{"formula": "low-density amorphous structure of InGaZnO4 at 5.53 grams per cubic centimetre", "case": "O atom (of a hydroxyl; neighbours Ga at 1.98 Å (which has 5 O), Zn at 2.04 Å (5 O), Ga at 2.26 Å (5 O); H at 0.967 Å; 0.97 Å from the defect) at interstitial H (charge +1; as a hydroxyl; nearest metals Zn at 2.4 Å, Ga at 2.6 Å, Ga at 2.6 Å, In at 3.1 Å and Zn at 3.2 Å), 1 eV line broadening, absolute energy scale set by the measured peak of ZnO", "xc": "LAK with a full core hole on r2SCAN geometries", "remark": "not checked against measurements; a learned potential made the glass", "O K-edge σ_abs at peak 1 of 3 [Mb]": 1.30, "O K-edge absorption cross section at the 2nd of 3 peaks [Mb]": 0.86, "O K-edge XANES intensity at the top of peak 3 of 3 (as a cross section) [Mb]": 0.40}